We ran r2SCAN, with independent particles on hexagonal Re2MoN (P-6m2) and found that its film's extinction coefficient k at 365 nm is 2.98 and its film's refractive index n at 365 nm is 4.25. We ran r2SCAN, with independent particles on tetragonal AlGaRu (P4/mmm) and found that its film's extinction coefficient k at 365 nm is 2.71 and its film's refractive index n at 365 nm is 3.75.